According to r2SCAN, In5N4P in R3m, #160 (-1.5% uniaxial strain along [0001]) has a minimum optical phonon frequency ω_min at the Γ point (imaginary modes negative) of 38.25 cm^-1.

According to DD-r²SCANH, CsGeH3 in R3m has a calculated band gap E_g of 3.0 eV.

At the r2SCAN level, Zr2CoSi2 (zirconium cobalt silicide) in C2/m, #12 (+1.6% uniaxial strain along [010]) shows a calculated band gap E_g of 0.0 eV.

At the r2SCAN level, intermetallic ZrAgPdAl in I-4m2, #119 (on the lattice of ZrRhPdAl) shows a product of resistivity and electron mean free path in the ab plane of 19.40 10⁻¹⁶ Ω m² and a product of resistivity and electron mean free path along the c direction of 26.55 10⁻¹⁶ Ω m².

According to MACE-MPA-0 (machine-learned potential), FeRuIr6 in Cmmm (remark: not the ground state) has a shear sound speed (polycrystalline) of 3.342 km/s and an elastic Debye temperature θ_D of 457.0 K.

According to LDA, intermetallic CeAu2Cd in Fm-3m, #225 has a total magnetic moment per atom of 0.0 μ_B/atom.

At the PBEsol level, CHf3N3Ti in Pm-3m, #221 shows an incompressibility of 274 GPa.

At the optB86b-vdW level, intermetallic WRu3 in I4/mmm, #139 shows a N(E) within ~0.2 eV of E_F of 0.863 states/eV per atom and an average Fermi velocity of 4.888 10⁵ m/s.